monoclinic LuO<sub>2</sub> [C2/m]; HSE06 hybrid DFT; bulk modulus B<sub>0</sub> 169 GPa
PdTl2Br2Cl4 [I4/mmm]; PET-MAD-S 1.6 (machine-learned potential); bulk modulus B<sub>0</sub> 18 GPa
La2AlGa [Cmcm]; HSE12s; bulk modulus B<sub>0</sub> 57 GPa
tetragonal Sr<sub>2</sub>RhCoSi<sub>2</sub> [P-4m2]; DFT (PBEsol); bulk modulus B<sub>0</sub> 39 GPa
cubic Ni<sub>3</sub>RhAl<sub>8</sub> [Pm-3m]; DFT (PBEsol); bulk modulus B<sub>0</sub> 123 GPa
tetragonal Hf<sub>2</sub>FeIr<sub>2</sub>CoGa<sub>2</sub> [P-4m2]; SevenNet-0 (machine-learned potential); bulk modulus B<sub>0</sub> 196 GPa
NiSi2 [Fm-3m]; r2SCAN meta-GGA; bulk modulus B<sub>0</sub> 160 GPa
triclinic Al<sub>3</sub>GaS<sub>2</sub>Se<sub>4</sub> [P1]; r2SCAN meta-GGA; bulk modulus B<sub>0</sub> 33 GPa
MoInO4 [P21/c]; DFT (PBEsol); bulk modulus B<sub>0</sub> 159 GPa
monoclinic Hf<sub>4</sub>Ta<sub>2</sub>NbC<sub>7</sub> [C2/m]; PET-MAD-S 1.6 (machine-learned potential); bulk modulus B<sub>0</sub> 239 GPa
orthorhombic GaAl<sub>3</sub>P<sub>2</sub>As<sub>2</sub> [Amm2]; PET-OMat-S (machine-learned potential); bulk modulus B<sub>0</sub> 72 GPa
tetragonal AgIn<sub>8</sub> [I4/mmm]; DFT (PBEsol); bulk modulus B<sub>0</sub> 48 GPa
rhombohedral Ti<sub>6</sub>Co<sub>7</sub> [R-3m]; MACE-MPA-0 (machine-learned potential); bulk modulus B<sub>0</sub> 165 GPa
CoPd2 [Immm]; EAM (force field); bulk modulus B<sub>0</sub> 202 GPa
monoclinic SrCaPd<sub>2</sub>Ga<sub>4</sub>Si<sub>2</sub> [C2]; PET-OMat-S (machine-learned potential); bulk modulus B<sub>0</sub> 69 GPa
orthorhombic RuCo<sub>2</sub>Rh<sub>3</sub>Al<sub>6</sub> [Pmm2]; DFT (PBEsol); bulk modulus B<sub>0</sub> 207 GPa